formula; space group; case; theory; remark; calculated band gap [eV]; measured
Ge3 Hf3 Ni1 Pt2; P3m1, no. 156; -; DFT (PBEsol); -; 0.77; -
Al3 As2 B3 Sb4; P3m1, no. 156; -0.8% (0001) biaxial strain; DFT (r2SCAN); -; 0.00; -
As1 F3 Ge3 O4; P1, no. 1; -; HSEsol; -; 4.78; -
Hf1 Se6 Sn1 Zr1; R-3, no. 148; -; rev-vdW-DF2; -; 0.00; -
Mo4TaN4; I4/m; -; SOGGA11; -; 0.00; -
Ag2 Cl6 Lu1 Na1; R3, no. 146; at a pressure of 6 GPa; RS-DDH; -; 5.14; -
Cr5 Ta4 Ti1; P4/mmm, no. 123; -; HSE12s; -; 0.00; -
LiErNiSn; F-43m; -; DFT (PBEsol); -; 0.00; -
Hf1 Mo2 O8 Ti1; P2/m, no. 10; -; hybrid DFT (HSE06); -; 0.00; -
Au2 Cu3 Ga2 Ni1; Amm2, no. 38; -; HSE12+SOC; -; 0.00; -
Gd2 Mo1 O2; I4/mmm, no. 139; +1% axial strain in the [001] direction; hybrid DFT (HSE06); -; 0.00; -
F6 Ga1 K1 Ni1; P312, no. 149; -; SCAN0; -; 8.06; -
C7H7NO3S; P-1, no. 2; -; SCAN0; -; 3.87; -
C4H5N3O2; P1, no. 1; -1.5% axial strain in the [100] direction; DFT (LDA); -; 2.29; -
Y2NiAl4Ge2; I4/mmm; -3.6% biaxial strain in the (110) plane; DFT (LDA); -; 0.00; -
Cd2 K2 S1 Se1 Te1; Cm, no. 8; +0.75% (001) biaxial strain; DFT (PBEsol); -; 1.30; -
Hf2 S2 Se1 Te1; Cm, no. 8; 30% unlike-species pairs, Cm ordering; r²SCAN+rVV10; doubtful: a label or description may not fit the structure that was computed; 0.22; -
Be5 Cd3 S4 Se4; P3m1, no. 156; -; r²SCAN0; -; 2.63; -
Ti3NiS6; R-3; -; AM05; -; 0.00; Ni0.3333TiS2 (alloy): band gap = 0 eV (a metal, no gap)
Al6 Ba4 O12 Te1; I-43m, no. 217; keeping the Sr4Al6O12Te lattice; hybrid DFT (HSE06); -; 3.99; -
Mn1 O8 Sn2 Ta1; Cmm2, no. 35; -; HSE12; -; 3.03; -
C6H4BCl3N2Se; C2/m, no. 12; -; HISS; -; 2.54; -
Cl3 Si1; R-3, no. 148; -; DD-r²SCANH; -; 8.53; -
AuIn8; I4/mmm; -; MS-B86bl; -; 0.00; -